Computed values

## NH2 adsorbed on Cu(100), with half a layer of Cl in fourfold hollows (c(2×2)), coverage 0.99 per nm², intact
rev-vdW-DF2 results
remark: a bond of the surface opens
d_min(N_ads-Cu_surf): 1.94 angstrom

## bilayer heterojunction with a SnS2 top layer and a polar CuGaP2Se6 bottom layer, √3×√3-on-1×1 heterostructure, rotation angle θ = 30°, misfit strain in the polar layer, which is polarized away from the SnS2 on its Cu-free side
r2SCAN+rVV10 results
remark: not checked against measurements
VBM vs. top-side vacuum level at Γ (supercell, folded BZ): -6.056 eV
wavefunction weight on layer 1 from the bottom at the valence band edge Ev: 100 %
wavefunction weight on layer 2 from the bottom at the valence band edge Ev: 0.00 %
CBM energy w.r.t. the top-side vacuum level, at M of the supercell BZ: -5.147 eV
fraction of the CBM state localized on layer 1 from the bottom: 4 %
fraction of the CBM state localized on layer 2 from the bottom: 96 %

## second intermediate in the aqueous cleavage of the Ge-Ge bond of GeH2-Ge on an edge of a ten-atom cage cut from germanium and capped with H, as on a (100) face (a cluster model of germanium) by water, 3 further explicit waters, in pure water, direct path with no adduct; at this point: with the bond broken and a new group on the center
B3LYP-D4/C-PCM results
distance between the central Ge and the leaving Ge: 4.215 angstrom
interatomic distance between Ge and O in the new bond: 1.908 angstrom
new bond–leaving group bond angle: 46 °

## amorphous In-Ga-Zn oxide (In:Ga:Zn = 1:4:1), O atom (bonded to 1 In and 3 Ga; 3.73 Å from the defect) at interstitial H (charge +1; as a hydroxyl; nearest metals Zn at 2.4 Å, Ga at 2.5 Å, Ga at 2.5 Å, In at 2.7 Å and In at 2.8 Å)
r2SCAN results
remark: not checked against measurements; a learned potential made the glass; without the cell's charged background, about 0.2 eV higher per unit of positive charge; with the core hole its sign may differ
O 1s binding energy shift without final-state effects, relative to the O average in the defect-free film: 0.59 eV
ΔEB(O 1s, initial state) with respect to the same site in the defect-free cell: 0.15 eV

## wurtzite zinc monoxide [P63mc], N_O-Na_Zn associate, q = -1, C3v
HSE06 at r2SCAN's lattice results
average N–Zn bond length over 3 bonds to the defect N: 1.929 angstrom

## complex of one oxygen vacancy and 2 hydrogen atoms near the a-La2O3/a-SiO2 interface, 0.5 Å from interface 1 on the amorphous La2O3 side
HSE06 results
remark: one site in one model; a nearby site is lower; a lower state of another sort isn't counted; includes a wider rearrangement of the stack; a lower structure may be missing; the passivant doesn't stay bonded at the defect; an unsure charge correction; not checked against measurements
passivation energy with respect to molecular H2 for EF at midgap of amorphous La2O3 (exothermic < 0): -1.70 eV

## α-aluminum(III) oxide [R-3c], Zn_Al-v_O associate, charge 0, spin 1/2, about C1 symmetry, nucleus: O with 4 Al at 1.85 to 2.01 Å, 4.01 Å from the atom with the most spin
HSE06 results
p-orbital spin population in the atom's PAW sphere: 0.020 electrons

## β-Si3N4(0001) surface with 6.0 NH2 and 6.0 NH groups per nm², N atom (in C4H13N2Si; bonded to 2 H and Si; accepting an H bond from N) of the adsorbed product of the step N-SiH2(NHtBu)* + NH2 → N-SiH(NH2)(NHtBu)* + H (earlier: SiH2(NHtBu)2 binds at N-H and loses NHtBu as tBuNH2), adsorption density 0.67 nm⁻²
HSE06 ΔSCF on r2SCAN+rVV10 geometries results
remark: its lab check passed, but had no case like this; the product may have lower forms
BE(N 1s) relative to E_vac of the surface prior to adsorption (single-line experimental calibration): 402.78 eV
ΔBE(N 1s) vs. the substrate peak: 2.34 eV

## rutile germanium(IV) oxide, vacancy-assisted diffusion of substitutional sulfur on oxygen sites, path: the lowest for long-range travel within one plane, charge +2
r2SCAN results
remark: a rival form or path lies close; not checked against measurements
activation volume for migration (positive when the barrier increases with pressure): 2.8 Å³
strain derivative of the migration barrier for biaxial strain in the (001) plane (tensile positive): -42 meV/%
minimum strain derivative of the migration barrier over orientations, uniaxial stress along [100] (tensile strain positive): -36 meV/%
upper limit over orientations of the slope of hopping barrier versus tensile strain, uniaxial loading along [100]: 14 meV/%

## C [Fd-3m], Mg on C's site next to interstitial C, charge -1, spin 1/2, about Cs symmetry, nucleus: C with 4 C at 1.50 to 1.56 Å, 2.17 Å from the atom with the most spin, mean of 2 alike
HSE06 results
isotropic ¹³C hyperfine coupling constant: 44.2 MHz
anisotropic ¹³C HFC A_aniso (A∥ = A_iso + 2A_aniso): 4.08 MHz
Voronoi spin population of the atom: 0.035 electrons
s-orbital spin population in the atom's PAW sphere: 0.006 electrons
p-orbital spin population in the atom's PAW sphere: 0.017 electrons

## glassy SnO2, reaction Sn-O + H2 → Sn-H + H-O of one molecule with one Sn-O bond, at one typical bond
PBE0-D3(BJ) on r2SCAN+rVV10 geometries results
remark: the same calculation in r2SCAN+rVV10 missed its lab check on reaction energies; a learned potential made the glass; the search is unsure in glasses with a metal; reducing the cations instead may be far more favourable; many such bonds gave no path; the attacked bond doesn't fully break
energy of the product minus that of the free molecule plus the empty glass: 1.05 eV

## interstitial C near the interface of amorphous Al2O3 on amorphous InGaZn4O7, 0.1 Å into the amorphous Al2O3 from interface 2, bonded to 2 O + 1 Zn at charge +3, bonded to 1 Ga + 1 O + 1 Zn at charge 0
r2SCAN results
remark: one site in one model; one charge is only metastable; includes a wider rearrangement of the stack; the defect moves or rebonds away from this site; the same calculation in HSE06 missed its lab check
thermodynamic charge-state transition energy (+2/+1) measured from the valence band top of amorphous InGaZn4O7: 3.59 eV
thermodynamic charge-state transition energy (+2/0) measured from the valence band top of amorphous InGaZn4O7: 2.74 eV

## AlAs (F-43m) with C on 6.25% of the Al sites (1.4×10²¹ cm⁻³), periodic array of neutral dopants, at the undoped r2SCAN lattice, no spin-orbit coupling
TASK on r2SCAN geometries results
remark: not checked against measurements
magnetic moment per dopant atom: 0.93 μB
on-site magnetic moment of carbon: 0.15 μB
contribution of C's neighbours to the magnetic moment: 0.18 μB

## amorphous In-Zn-O with In:Zn = 1:5, O atom (bonded to 3 In and 1 Zn; 3.00 Å from the defect) at interstitial H (charge -1; as H on metal; nearest metals Zn at 1.7 Å, Zn at 1.7 Å, Zn at 2.1 Å, Zn at 2.6 Å and In at 3.1 Å)
r2SCAN results
remark: such values missed their lab check; a learned potential made the glass; usually not the lowest form at this charge; the sign means little, as η is near 1
¹⁷O NMR quadrupolar coupling parameter C_Q: -1.78 MHz
asymmetry parameter η of the electric field gradient tensor: 0.99

## Al(N(CH3)2)3 adsorbed on Al-terminated θ-CuAl2(001) precovered with 2.2 Me-amd per nm², 1.83 nm² cell, Me-amd: N,N'-dimethylacetamidinate
rev-vdW-DF2 results
remark: this method missed its lab check on clean surfaces; the layer rearranges into a higher form than its reference, and a lower one may exist; the layer has a lower arrangement that the search missed
binding energy to the surface (negative if bound): -1.89 eV
change in adsorbate binding energy from the clean surface (positive = weakened, negative = strengthened): 0.79 eV

## Pd(001) top electrode / P4mm BaTiO3(001) / SrO-terminated SrRuO3(001) bottom electrode stack under short-circuit conditions, thickness 17 cation planes, TiO2 ending, SrRuO3 (cubic perovskite) and Pd (fcc) strained to fit the film, abrupt monodomain, downward polarization
r2SCAN+rVV10 results
remark: not checked against measurements; sensitive to spin; a band edge is near the Fermi level in r2SCAN+rVV10, so carriers may spill into the film
internal electric field along the film normal (positive along the polarization): -1.1 MV/cm